Calculated properties

Rh5Pt2 (I4/mmm) by r2SCAN meta-GGA -> nearest neighbours (Rh–Rh) 2.66 Å, nearest neighbours (Pt–Pt) 2.71 Å
Y3PdAg2 (P4/mmm) by r2SCAN meta-GGA -> calculated band gap 0.00 eV
Hf3TiBi4 (Pmmn) by r²SCAN+rVV10 -> states at the Fermi level per eV per atom of its element (Hf 5d) 0.63, states at the Fermi level per eV per atom of its element (Ti 3d) 1.19, states at the Fermi level per eV per atom of its element (Bi 6s) 0.031, states at the Fermi level per eV per atom of its element (Bi 6p) 0.38
Ba5LaPt4 (C2/m) by r2SCAN meta-GGA -> plasma frequency 2.39 eV, rms Fermi velocity 4.10 ×10⁵ m/s, resistivity times mean free path 37.0 ×10⁻¹⁶ Ω m², lowest plasma frequency 2.23 eV, highest plasma frequency 2.59 eV, resistivity times mean free path along best axis 31.3 ×10⁻¹⁶ Ω m²
Mg4Co7As6 (Im-3m) by r2SCAN meta-GGA -> plasma frequency 1.96 eV, rms Fermi velocity 2.80 ×10⁵ m/s, resistivity times mean free path 37.9 ×10⁻¹⁶ Ω m², spin polarisation of current -4 %
CrN (Cmcm) by r2SCAN meta-GGA -> hole mass (along a) 2.1 m_e, hole mass (along c) 2.9 m_e, hole mass (along b) 3.4 m_e
KIF4 (I4/mcm) by r²SCAN+SOC -> r2SCAN gap with the coupling 3.38 eV
HfSiTe (P4/nmm) by r²SCAN+rVV10 -> elastic constant (C11) 196 GPa, elastic constant (C12) 39.4 GPa, elastic constant (C13) 25.3 GPa, elastic constant (C33) 42.5 GPa, elastic constant (C44) 29.4 GPa, elastic constant (C66) 80.8 GPa
Ni2Sc2O7 (Fd-3m) by r²SCAN+U shifted to the HSE06 gap -> refractive index at long wavelengths 2.94, electronic permittivity 8.62, refractive index at 589 nm 3.65, onset of direct absorption at 1 per μm 2.01 eV, calculated onset above band gap 0.01 eV, onset of direct absorption at 10 per μm 2.48 eV
TlCuF4 (I4/mcm) by r2SCAN meta-GGA -> site moments (Tl) -0.08 μB, site moments (Cu) 0.68 μB
Sc2Ni3IrSn4 (P-4m2) by r2SCAN meta-GGA -> states at the Fermi level 0.50 per eV per atom
SrIrZn2Ga (P4/mmm) by r2SCAN meta-GGA -> nearest neighbours (Ir–Ga) 2.36 Å, nearest neighbours (Ir–Zn) 2.42 Å, nearest neighbours (Sr–Zn) 3.38 Å
Sr6N3Br2Cl (P-3m1) by r2SCAN meta-GGA -> electron density of states mass 1.3 m_e, effective density of conduction states at 300 K 3.8e+19 per cm³, distance to the next conduction band 0.10 eV, hole mass 15 m_e, hole density of states mass 29 m_e, effective density of valence states at 300 K 3.9e+21 per cm³
C8H9NO5S (P-1) by r²SCAN+rVV10 -> formation energy -0.49 eV per atom
La3P2Te (P-3m1) by r²SCAN+rVV10 -> nearest neighbours (La–P) 2.95 Å, nearest neighbours (La–Te) 3.29 Å
MnZrF6·5H2O (C2) by r²SCAN+U+rVV10 -> energy above hull 0.0 meV/atom, density 2.74 g/cm³